Computed values

* InGaZnO<sub>4</sub> (amorphous, low density, 5.24 g/cm³), O atom (bonded to 2 Ga and 1 Zn; 2.46 Å from the defect) at an O vacancy (charge +2; the missing O was bonded to 1 In and 2 Zn; nearest metals Zn at 2.2 Å, In at 2.4 Å, Zn at 3.0 Å, Ga at 3.1 Å and Ga at 3.2 Å): r2SCAN (remark: such values missed their lab check; a learned potential made the glass) quadrupole coupling C_Q of ¹⁷O 4.11 MHz, field-gradient asymmetry η 0.86